First-principles data

According to LDA, Ir3Ca2Si in R-3m has a density of states within about 0.4 eV of the Fermi level of 0.640 states/eV per atom.

At the SCAN+rVV10 level, AuAg3Ca2Si2S8 in P2 shows a hole mass (harmonic mean over directions) of 1.156 m_e and a median energy of the optical transitions of 5.828 eV.

According to SevenNet-l3i5 (machine-learned potential), Nb substituting for Zr in ZrTi3Au4 in P4mm (1 in 4) has a substitution energy of 0.73 eV.

At the HSE06+D3 level, TiSe3 in P21/m shows a mean distance from Se to its nearest neighbour of 2.395 Å.

At the rev-vdW-DF2 level, a sheet of Bi4Sb2S2Te7 (remark: doubtful) shows an ionization potential of 5.60 eV.

According to SOGGA11, a neutral Se vacancy (site 1 of 3) in Ga2Se3 in C2/m (30-atom cell) has a calculated widest gap near the Fermi level of 1.151 eV and a calculated gap between filled and empty levels of 1.151 eV. When undoped Ga2Se3 (β, Cc) is measured, the band gap is 2.04 eV (77 K, indirect, electroabsorption).

At the r2SCAN+D3(BJ)+SOC level, Zn substituting for Na (ZnNa) in TlNaO2 in I41/amd (1/8 substitution) (remark: doubtful: it includes the strain energy of another functional's geometry) shows a substitution energy of 1.07 eV.

According to PBEsol+DMFT, AlCoRuTa in F-43m has a largest lasting moment of a d shell in the paramagnet of 0.527 μB and a largest instantaneous moment of a d shell of 1.470 μB.